Cd2Cl6Zn (space group P-3m1, No. 164)
functional: DFT-PBE
theoretical smallest direct gap: 3.716 eV